Calculations on an H atom (neighbours In at 1.96 Å (which has 5 O), In at 2.00 Å (5 O); nearest O at 2.73 and 2.89 Å) at an O vacancy with one H 4.4 Å away (charge -1; as H on metal; the missing O was bonded to 3 In; the metals nearest to the vacant site are In at 1.5 Å, In at 2.2 Å, Ga at 2.5 Å, In at 2.7 Å and In at 3.5 Å) in amorphous In-Ga-Zn-O (In:Ga:Zn = 3:1:2) with DFT (r2SCAN) (remark: such values missed their lab check, which had only other elements; a learned potential made the glass; it may ionize in a larger cell; metals trap two of the electrons, and in HSE06 such forms are almost never as stable as charge +1; includes a lasting rearrangement of the glass) yield a ²H QCC (C_Q) of 0.052 MHz and an asymmetry parameter of the nuclear quadrupole interaction of 0.12. With DFT (r2SCAN), we obtain for an H atom (neighbours Ga at 1.63 Å (which has 4 O), Zn at 1.77 Å (3 O); nearest O at 2.75 and 2.84 Å; H at 2.15 Å) at an O vacancy holding two H (charge 0; as two H on metals; the missing O was bonded to 2 Ga and 1 Zn; nearest metals Zn at 1.7 Å, Ga at 2.3 Å, Ga at 2.3 Å, Zn at 3.4 Å and Ga at 3.4 Å) in amorphous GaZnO_x (Ga/Zn = 1/2) (remark: such values missed their lab check, which had only other elements; a learned potential made the glass) a ²H QCC (C_Q) of 0.084 MHz and an asymmetry parameter of the nuclear quadrupole interaction of 0.14. Calculations on an H atom (of a hydroxyl; nearest O at 0.970 and 2.09 Å; its O has Ga at 1.96 Å (which has 5 O), Ga at 2.20 Å (6 O), In at 2.34 Å (4 O)) at interstitial H (charge -1; as a hydroxyl; nearest metals Ga at 2.3 Å, Ga at 2.7 Å, Ga at 2.7 Å, Ga at 2.7 Å and In at 2.8 Å) in amorphous In-Ga oxide (In:Ga = 1:5) with LAK on r2SCAN geometries (remark: such values missed their lab check, which had only other elements; a learned potential made the glass; metals trap two of the electrons, and in HSE06 such forms are almost never as stable as charge +1; includes a lasting rearrangement of the glass) yield a ²H QCC (C_Q) of 0.282 MHz and an asymmetry parameter of the nuclear quadrupole interaction of 0.08. With LAK on r2SCAN geometries, we obtain for an H atom (of a hydroxyl; nearest O at 0.972 and 2.38 Å; its O has In at 2.19 Å (which has 6 O), In at 2.39 Å (6 O), In at 2.42 Å (6 O)) at interstitial H (charge -1; as a hydroxyl; nearest metals In at 2.5 Å, In at 2.6 Å, In at 2.7 Å, In at 2.7 Å and In at 3.0 Å) in amorphous In-Ga-Zn-O (In:Ga:Zn = 10:1:1) (remark: such values missed their lab check, which had only other elements; a learned potential made the glass; it may ionize in a larger cell; metals trap two of the electrons, and in HSE06 such forms are almost never as stable as charge +1; includes a lasting rearrangement of the glass) a ²H QCC (C_Q) of 0.283 MHz and an asymmetry parameter of the nuclear quadrupole interaction of 0.05. With DFT (r2SCAN), we obtain for an H atom (neighbours In at 1.89 Å (which has 4 O), In at 2.08 Å (5 O); nearest O at 2.67 and 2.85 Å) at an O vacancy holding one H (charge +1; as H on metal; the missing O was bonded to 3 In and 1 Zn; nearest metals In at 2.0 Å, Zn at 2.2 Å, In at 2.2 Å, In at 2.7 Å and Zn at 3.3 Å) in amorphous InZnO_x (In/Zn = 2/1) (remark: such values missed their lab check, which had only other elements; a learned potential made the glass) a ²H QCC (C_Q) of 0.041 MHz and an asymmetry parameter of the nuclear quadrupole interaction of 0.47. With DFT (r2SCAN), we obtain for an H atom (of a hydroxyl; nearest O at 0.987 and 1.75 Å; its O has Ga at 1.93 Å (which has 5 O), In at 2.23 Å (6 O)) at interstitial H (charge +1; as a hydroxyl; nearest metals Ga at 2.4 Å, In at 2.6 Å, Ga at 2.7 Å, Ga at 3.1 Å and Ga at 3.2 Å) in amorphous In-Ga-Zn-O (In:Ga:Zn = 3:2:1) (remark: such values missed their lab check, which had only other elements; a learned potential made the glass; includes a lasting rearrangement of the glass) a ²H QCC (C_Q) of 0.226 MHz and an asymmetry parameter of the nuclear quadrupole interaction of 0.10. With DFT (r2SCAN), we obtain for an H atom (of a hydroxyl; nearest O at 0.974 and 1.95 Å; its O has Zn at 1.91 Å (which has 4 O), Ga at 2.03 Å (5 O)) at interstitial H (charge +1; as a hydroxyl; nearest metals Zn at 2.4 Å, Zn at 2.5 Å, Ga at 2.6 Å, Zn at 2.7 Å and Ga at 3.0 Å) in amorphous GaZnO_x (Ga/Zn = 2/1) (remark: such values missed their lab check, which had only other elements; a learned potential made the glass; includes a lasting rearrangement of the glass) a ²H QCC (C_Q) of 0.262 MHz and an asymmetry parameter of the nuclear quadrupole interaction of 0.06. With DFT (r2SCAN), we obtain for an H atom (of a hydroxyl; nearest O at 1.031 and 1.48 Å; its O has Zn at 1.92 Å (which has 4 O), Zn at 2.02 Å (4 O), In at 2.34 Å (6 O)) at interstitial H (charge +1; as a hydroxyl; nearest metals Zn at 2.3 Å, Zn at 2.4 Å, Zn at 2.5 Å, In at 2.6 Å and Zn at 2.7 Å) in amorphous InZnO_x (In/Zn = 1/2) (remark: such values missed their lab check, which had only other elements; a learned potential made the glass; includes a lasting rearrangement of the glass) a ²H QCC (C_Q) of 0.129 MHz and an asymmetry parameter of the nuclear quadrupole interaction of 0.03. With LAK on r2SCAN geometries, we obtain for an H atom (of a hydroxyl; nearest O at 0.972 and 2.15 Å; its O has Zn at 1.90 Å (which has 4 O), In at 2.14 Å (5 O)) at interstitial H (charge +1; as a hydroxyl; nearest metals Zn at 2.5 Å, In at 2.7 Å, Zn at 3.0 Å, Zn at 3.1 Å and Ga at 3.4 Å) in amorphous InGaZnO4 of low density (5.24 g/cm³) (remark: such values missed their lab check, which had only other elements; a learned potential made the glass; includes a lasting rearrangement of the glass) a ²H QCC (C_Q) of 0.277 MHz and an asymmetry parameter of the nuclear quadrupole interaction of 0.09. Calculations on an H atom (of a hydroxyl; nearest O at 1.025 and 1.49 Å; its O has Ga at 1.99 Å (which has 4 O), In at 2.25 Å (5 O), In at 2.30 Å (6 O)) at interstitial H (charge -1; as a hydroxyl; nearest metals In at 2.6 Å, In at 2.7 Å, Ga at 2.7 Å, In at 2.8 Å and In at 3.0 Å) in amorphous In-Ga-Zn oxide (In:Ga:Zn = 2:1:2) with DFT (r2SCAN) (remark: such values missed their lab check, which had only other elements; a learned potential made the glass; it may ionize in a larger cell; metals trap two of the electrons, and in HSE06 such forms are almost never as stable as charge +1; includes a lasting rearrangement of the glass) yield a ²H QCC (C_Q) of 0.141 MHz and an asymmetry parameter of the nuclear quadrupole interaction of 0.12. With LAK on r2SCAN geometries, we obtain for an H atom (neighbours Zn at 1.61 Å (which has 4 O), In at 2.05 Å (5 O); nearest O at 2.49 and 2.54 Å) at an O vacancy with one H 3.5 Å away (charge -1; as H on metal; the missing O was bonded to 3 In and 1 Zn; the metals nearest to the vacant site are In at 1.9 Å, In at 2.2 Å, In at 2.2 Å, In at 2.4 Å and Zn at 2.9 Å) in amorphous In-Ga-Zn-O (In:Ga:Zn = 4:2:3) (remark: such values missed their lab check, which had only other elements; a learned potential made the glass; it may ionize in a larger cell; metals trap two of the electrons, and in HSE06 such forms are almost never as stable as charge +1) a ²H QCC (C_Q) of 0.066 MHz and an asymmetry parameter of the nuclear quadrupole interaction of 0.11. With DFT (r2SCAN), we obtain for an H atom (neighbours In at 1.77 Å (which has 5 O); nearest O at 2.47 and 2.50 Å) at an O vacancy with one H 2.6 Å away (charge -1; as H on metal; the missing O was bonded to 3 In; the metals nearest to the vacant site are In at 1.7 Å, In at 1.8 Å, In at 2.3 Å, In at 3.1 Å and Ga at 3.4 Å) in amorphous In-Ga-Zn-O (In:Ga:Zn = 2:1:1) (remark: such values missed their lab check, which had only other elements; a learned potential made the glass; it may ionize in a larger cell; metals trap two of the electrons, and in HSE06 such forms are almost never as stable as charge +1) a ²H QCC (C_Q) of 0.050 MHz and an asymmetry parameter of the nuclear quadrupole interaction of 0.16. Calculations on an H atom (neighbours In at 1.80 Å (which has 4 O); nearest O at 2.64 and 2.75 Å) at an O vacancy with one H 2.6 Å away (charge -1; as H on metal; the missing O was bonded to 2 In and 1 Ga; the metals nearest to the vacant site are Ga at 1.6 Å, In at 1.9 Å, In at 2.0 Å, Ga at 3.6 Å and In at 3.7 Å) in amorphous InGaO_x (In/Ga = 1/1) with LAK on r2SCAN geometries (remark: such values missed their lab check, which had only other elements; a learned potential made the glass; metals trap two of the electrons, and in HSE06 such forms are almost never as stable as charge +1) yield a ²H QCC (C_Q) of 0.049 MHz and an asymmetry parameter of the nuclear quadrupole interaction of 0.02. With HSE06 on r2SCAN geometries, we obtain for an H atom (of a hydroxyl; nearest O at 0.972 and 2.17 Å; its O has Zn at 2.06 Å (which has 4 O), In at 2.21 Å (5 O), In at 2.46 Å (6 O)) at an O vacancy holding two H (charge +2; as one H on metal and a hydroxyl; the missing O was bonded to 3 In; nearest metals In at 2.0 Å, In at 2.1 Å, In at 2.3 Å, Zn at 3.4 Å and In at 3.6 Å) in amorphous InZnO_x (In/Zn = 5/1) (remark: such values missed their lab check, which had only other elements; a learned potential made the glass) a ²H QCC (C_Q) of 0.283 MHz and an asymmetry parameter of the nuclear quadrupole interaction of 0.06. With DFT (r2SCAN), we obtain for an H atom (neighbours Ga at 1.54 Å (which has 3 O); nearest O at 2.37 and 2.38 Å) at an O vacancy with one H 3.4 Å away (charge -1; as H on metal; the missing O was bonded to 2 In, 1 Ga and 1 Zn; the metals nearest to the vacant site are In at 1.9 Å, In at 1.9 Å, In at 2.5 Å, Zn at 2.5 Å and Ga at 3.3 Å) in amorphous In-Ga-Zn-O (In:Ga:Zn = 3:1:1) (remark: such values missed their lab check, which had only other elements; a learned potential made the glass; metals trap two of the electrons, and in HSE06 such forms are almost never as stable as charge +1) a ²H QCC (C_Q) of 0.080 MHz and an asymmetry parameter of the nuclear quadrupole interaction of 0.10. Calculations on an H atom (neighbours Zn at 1.59 Å (which has 3 O), Ga at 1.87 Å (3 O); nearest O at 2.40 and 2.78 Å; H at 2.19 Å) at an O vacancy holding two H (charge 0; as two H on metals; the missing O was bonded to 2 Ga and 1 Zn; nearest metals Ga at 1.8 Å, Ga at 1.9 Å, Zn at 2.4 Å, Zn at 2.6 Å and Ga at 3.4 Å) in amorphous GaZnO_x (Ga/Zn = 1/1) with DFT (r2SCAN) (remark: such values missed their lab check, which had only other elements; a learned potential made the glass; includes a lasting rearrangement of the glass) yield a ²H QCC (C_Q) of 0.070 MHz and an asymmetry parameter of the nuclear quadrupole interaction of 0.23.